Calculated properties

BiAs7O12 (P1) by rev-vdW-DF2 => effective mass of electrons 1.10 mₑ
hexagonal SnKP (P6<sub>3</sub>mc) by DFT-r2SCAN (remark: doubtful) => effective mass of electrons 0.34 mₑ
tetragonal AuSr<sub>2</sub>LiO<sub>4</sub> (P4/mmm), (001) in-plane biaxial strain of -2% by DFT-r2SCAN (remark: doubtful) => effective mass of electrons 1.14 mₑ
tetragonal SnMgLi<sub>2</sub>S<sub>4</sub> (I-4) by DFT-r2SCAN => effective mass of electrons 0.46 mₑ
Pb5S2SeTe2 (I4mm), +3% biaxial strain in the (110) plane, other dimensions held by DFT-PBEsol => effective mass of electrons 0.47 mₑ
trigonal PbSrH<sub>2</sub>O<sub>2</sub>ClBr (P3m1), +1.6% axial strain in the [11-20] direction by DFT-r2SCAN => effective mass of electrons 0.51 mₑ
orthorhombic ZnCd<sub>2</sub>SSe<sub>2</sub> (Cmc2<sub>1</sub>) by mBJ => effective mass of electrons 0.20 mₑ
rhombohedral bismuth ferrite (R3c) by DFT-r2SCAN (remark: doubtful: two programs disagree under PBEsol) => effective mass of electrons 3.77 mₑ
tetragonal ScCuTe<sub>2</sub> (P-4m2) by r2SCAN+D3(BJ) => effective mass of electrons 0.91 mₑ
tetragonal silver thiophosphate (I-42m) by DFT-r2SCAN => effective mass of electrons 0.23 mₑ
C6H5NO3 (P21/m), at 4 GPa by rVV10 => effective mass of electrons 1.54 mₑ
monoclinic In<sub>2</sub>MgSe<sub>2</sub>Te<sub>2</sub> (C2) by DFT (LDA) => effective mass of electrons 0.13 mₑ